Hf2ZrSe6 (P-3m1, No. 164), (0001) biaxial strain, ε = -2% by PBE+D3(BJ) → ε⊥ (normal to the (0001) plane) 0.748 %
TaMoTe4 (P-6m2, No. 187), (0001) biaxial strain, ε = +1.2% by rev-vdW-DF2 → ε⊥ (normal to the (0001) plane) -0.856 %